DFT results

RPBE//rev-vdW-DF2 gives the decomposition of chemisorbed or physisorbed SiH3F to surface-bound SiH2F and H on Si/Ti-terminated Ti5Si3(0001) (remark: not checked against measurements; the program warned about an electronic state; its magnetic state may differ from rev-vdW-DF2's) a reaction energy with each species adsorbed separately of -0.86 eV.
r²SCAN+rVV10//rev-vdW-DF2 gives the reaction Ti(NH3)I* → Ti(NH3)* + I* on N/Ti-terminated TiN(100) (remark: this method puts whole depositions too far uphill) a reaction energy with each species adsorbed separately of 1.23 eV.
r²SCAN+rVV10//rev-vdW-DF2 predicts that the decomposition of chemisorbed or physisorbed CH2NCH2 to surface-bound CH2NCH and H on Al/Co-terminated CoAl(110) (remark: not checked against measurements; the slab's lower magnetic state isn't used) has a reaction energy with each species adsorbed separately of -0.33 eV.
ωB97M-V//r²SCAN+rVV10 predicts that the reaction Hf-N-H* + TaCl5 → Hf-N-TaCl4* + HCl (next cycle's ligand exchange; following N-H* + HfCl4 → N-HfCl3* + HCl and then N-HfCl3* + NH3 → N-HfCl2(NH2)* + HCl and then N-HfCl2(NH2)* + NH3 → N-HfCl(NH2)2* + HCl and then N-HfCl(NH2)2* + NH3 → N-Hf(NH2)3* + HCl; the grafted Hf is bonded to one N and two NH2 of the surface) on β-Si3N4(0001) with 6.0 NH2 and 6.0 NH per nm² (1.50 nm² cell) (remark: not checked against measurements) has an energy of reaction between isolated reactants and isolated products of -1.11 eV, an E(separated products, best site found) − E(separated reactants) of -1.64 eV, a ΔE_rxn from the separated reactants to the adsorbed products, prior to desorption of -2.77 eV and an energy required to desorb the gaseous product of 1.66 eV.